formula	system	method	remark	min E_seg vs. substitutional solute in bulk RuAl (E_seg < 0: segregation favored) [eV]
RuAl (CsCl prototype), Σ3 (111)[1-10] symmetric tilt grain boundary, Ti on Al site	one segregated atom for every 0.62 nm² of boundary	DFT (PBEsol)	not checked against measurements	0.25